{"formula": "Ni4B3 (100) surface", "sg": "P2_1/c, no. 14", "case": "no spin", "xc": "r2SCAN", "surface energy [J/m²]": 2.10}